PET-OMat-S (machine-learned potential) predicts that rhombohedral NbMoCN in R3m (-1% (0001) biaxial strain) has a volume of 10.8 Å³ per atom.
PET-OMat-S (machine-learned potential) gives NaCrO2 in C2/m (-3% biaxial strain in the (001) plane) (remark: doubtful) a volume of 10.3 Å³ per atom.
SevenNet-0 (machine-learned potential) gives orthorhombic Tl₂Ga₂P₂SbAs in Pmm2 (remark: doubtful: it relaxed to a cell whose proportions differ from the given one's by over 8%) a volume of 28.0 Å³ per atom.
MACE-MPA-0 (machine-learned potential) gives tetragonal Mg₂SnSiN₄ in I-4 a volume of 12.6 Å³ per atom.
DFT-PBE predicts that monoclinic GeSi₅N₈ in Pm (under uniaxial strain of +1% in the [100] direction) has a volume of 11.0 Å³ per atom.
SevenNet-0 (machine-learned potential) gives monoclinic MoNbRe₂ in C2/m a volume of 16.0 Å³ per atom.
DFT-PBE gives hexagonal CaZn₂ in P6/mmm (+1% (0001) biaxial strain) a volume of 22.1 Å³ per atom.
GFN1-xTB (tight binding) predicts that orthorhombic Ge₄Si in Imma (-1.5% (010) biaxial strain) has a volume of 23.4 Å³ per atom.
LAK predicts that BeAl in P-6m2 has a volume of 12.6 Å³ per atom.
DFT-PBE predicts that tetragonal MnFePt₆ in P4/mmm (+1% (001) biaxial strain) has a volume of 15.2 Å³ per atom.
DFT-PBE gives orthorhombic CrTi₂TaC₄ in Cmmm (under uniaxial strain of -2% in the [001] direction) a volume of 10.0 Å³ per atom.
SevenNet-0 (machine-learned potential) predicts that cubic Ir₂Cu in Fm-3m has a volume of 15.3 Å³ per atom.
vdW-DF2 gives monoclinic HfTi₂GeO₈ in Cm a volume of 12.9 Å³ per atom.
DFT-PBEsol predicts that rhombohedral TaZrCN in R3m has a volume of 11.4 Å³ per atom.
AM05 gives In3ScAl2N6 in P31m (-1.6% uniaxial strain along [11-20]) a volume of 13.6 Å³ per atom.
vdW-DF-C09 gives rhombohedral Ti₄Cr₂AlSn in R-3m a volume of 15.3 Å³ per atom.